First-principles data

An O atom (bonded to 1 In and 2 Ga; 3.20 Å from the defect) at interstitial H (charge -1; as H on metal; nearest metals Ga at 1.5 Å, In at 3.0 Å, Ga at 3.2 Å, Ga at 3.4 Å and Ga at 3.5 Å) in low-density a-InGaZnO4 (ρ = 4.75 g/cm³) was studied in HSE06 on r²SCAN geometries (remark: such values missed their lab check; a learned potential made the glass; usually not the lowest form at this charge), where its ¹⁷O C_Q equals 5.21 MHz.